WC predicts that NbSi (space group #225) (remark: doubtful: it includes the strain energy of another functional's geometry) has a ΔE relative to Cmcm of 365.6 meV atom⁻¹.